DFT results

Task: estimate the optB88-vdW//r2SCAN+rVV10 result for the reaction Ru(EtCp)2 → C14H17Ru* + H* (by C-H scission; Ru(EtCp)2 = bis(ethylcyclopentadienyl)ruthenium) at a full inhibitor layer of (tert-butyl)(dimethylamino)dimethylsilane (bound by SiMe2(tBu)(NMe2) → SiC8H20N* + ½ H2; 1.9 per nm²), less one molecule per cell, on Ru(0001) (clean surface) (simulation cell cross-section 1.57 nm²) (remark: not checked against measurements; the inhibitors move aside, over an unknown barrier).
Answer: ΔE, separated reactants → adsorbed products -1.90 eV

Q: What does transition-state theory on r2SCAN+rVV10 give for the reaction [C7H6O]* + Mo(CO)6 → [C7H6O]Mo(CO)5* + CO at a full inhibitor layer of benzaldehyde (bound by benzaldehyde → benzaldehyde*; 2.2 per nm²) on bare TiN(100) surface (supercell area 1.78 nm², p<sub>gas</sub> = 10 Pa) (remark: not checked against measurements; a higher saddle may lie on the way; its electronic state is in doubt; no saddle was found; other bonds change too; the products lie above the transition state; with estimated vibrations)?
A: The log10 of the site-normalised net rate (s⁻¹) at 150 °C, parallel reactions not considered is -4.7, the log10 of the site-normalised net rate (s⁻¹) at 250 °C, parallel reactions not considered is -4.0 and the log10 of the site-normalised net rate (s⁻¹) at 350 °C, parallel reactions not considered is -3.6.

Task: estimate the rev-vdW-DF2//r2SCAN+rVV10 result for the reaction C10H23OSi* + H* → C10H24OSi at a full inhibitor layer of (dimethylamino)dimethyl(octyl)silane (bound by SiMe2(nOct)(NMe2) + H* → SiC10H23* + C2H7N; 2.8 per nm²) on a-SiO<sub>2</sub> (4.1 OH/nm²) (simulation cell cross-section 1.45 nm²) (remark: r2SCAN+rVV10 missed its lab check on layers' densities and losses; one patch of a glass that a learned potential made; the slab has a lower form).
Answer: reaction energy excluding product desorption 1.70 eV, reaction energy with products at infinite separation 2.84 eV and desorption energy E<sub>des</sub> of the gas-phase product 1.14 eV

Task: estimate the transition-state theory on ωB97M-V//r2SCAN+rVV10 result for HfCl4 adsorbed on a full inhibitor layer of 1,3-dimethylimidazol-2-ylidene (bound by IMe + H* → C5H9N2*; 0.8 per nm²) on a-HfO<sub>2</sub> (6.7 OH/nm²) (supercell area 1.19 nm², p<sub>gas</sub> = 10 Pa) (remark: not checked against measurements; one patch of a glass that a learned potential made; with estimated vibrations).
Answer: log10 of the fractional coverage of physisorbed or chemisorbed intact molecules in equilibrium with the gas at 250 °C, not counting reactions 0.0

Task: estimate the transition-state theory on r2SCAN+rVV10 result for the reaction Co(CO)3(NO) → Co(CO)3* + NO* at a full inhibitor layer of butanethiol (bound by BuSH → C4H9S* + ½ H2; 6.1 per nm²) on Cu(111) (clean surface) (supercell area 1.48 nm², p<sub>gas</sub> = 10 Pa) (remark: not checked against measurements; from a constrained structure, not a true saddle; the inhibitors move aside, over an unknown barrier; with estimated vibrations).
Answer: Arrhenius activation energy of the reaction from the adsorbed state at 250 °C 3.02 eV, base-10 logarithm of the Arrhenius A factor for reaction from the adsorbed precursor state in s⁻¹ at 250 °C 12.3, common logarithm of the forward reaction rate coefficient (per second, from the adsorbed state) at 250 °C -16.8 and decadic logarithm of the reaction probability per incident molecule at 250 °C -31.6

Task: estimate the transition-state theory on optB88-vdW//r2SCAN+rVV10 result for SiH2I2 adsorbed on a full inhibitor layer of aniline (bound by aniline → C6H6N* + ½ H2; 2.7 per nm²), less one molecule per cell, on W(110) (clean surface) (supercell area 1.48 nm², p<sub>gas</sub> = 10 Pa) (remark: not checked against measurements; with estimated vibrations).
Answer: log10 of the fractional coverage of physisorbed or chemisorbed intact molecules in equilibrium with the gas at 400 °C, not counting reactions 0.0